Computed values

HfSeS in P2/m by LDA -> calculated band gap 0.42 eV